First-principles data

[r2SCAN+rVV10] freestanding (001)-oriented ZrO2 thin film 6 cation layers thick, cut from the ferroelectric orthorhombic Pca2_1 phase, c as polar axis, positive polar surface functionalized with NH2⁻ and negative one with H⁺, areal density 1 per 27 Å² each (remark: not checked against measurements): bond length averaged over cation layer 1 counting inward from the face toward which the polarization points = 2.094 Å, bond length averaged over cation layer 2 counting inward from the face toward which the polarization points = 2.154 Å, bond length averaged over cation layer 3 counting inward from the face toward which the polarization points = 2.149 Å, bond length averaged over cation layer 4 counting inward from the face toward which the polarization points = 2.150 Å, bond length averaged over cation layer 5 counting inward from the face toward which the polarization points = 2.148 Å, bond length averaged over cation layer 6 counting inward from the face toward which the polarization points = 2.110 Å
[r2SCAN+rVV10] free-standing (110)-oriented film of polar orthorhombic HfO2 (Pmn21, 5 cation layers thick), Miller indices referred to a 3.4 × 5.1 × 3.8 Å cell, under +1.5% biaxial strain, clean surfaces (remark: not checked against measurements): mean cation–anion bond length in cation layer 1 (numbered from the surface, average of the two faces) = 2.094 Å, mean cation–anion bond length in cation layer 2 (numbered from the surface, average of the two faces) = 2.136 Å, mean cation–anion bond length in cation layer 3 (numbered from the surface, average of the two faces) = 2.138 Å
[r2SCAN+rVV10] substrate-free Hf0.5Zr0.5O2 film 5 cation layers thick, cut parallel to the (101) plane of the tetragonal P42/nmc crystal, Miller indices referred to a 3.6 × 3.6 × 5.2 Å cell, alternating Hf and Zr planes, 3 NH3 adsorbed per 45 Å² cell on each surface (remark: not checked against measurements; it may have no barrier to the lower form; some molecules are loosely bound and turn easily; sensitive to the arrangement of H; only metastable): average bond distance in metal layer 1 counting from the face with the higher vacuum energy = 2.133 Å, average bond distance in metal layer 2 counting from the face with the higher vacuum energy = 2.127 Å, average bond distance in metal layer 3 counting from the face with the higher vacuum energy = 2.140 Å, average bond distance in metal layer 4 counting from the face with the higher vacuum energy = 2.127 Å, average bond distance in metal layer 5 counting from the face with the higher vacuum energy = 2.131 Å
[r2SCAN+rVV10] a free-standing (101) film of 6 cation layers cut from rutile (P42/mnm) TiO2, bare (remark: not checked against measurements): mean cation–anion bond length in cation layer 1 (numbered from the surface, average of the two faces) = 1.877 Å, mean cation–anion bond length in cation layer 2 (numbered from the surface, average of the two faces) = 1.942 Å, mean cation–anion bond length in cation layer 3 (numbered from the surface, average of the two faces) = 1.950 Å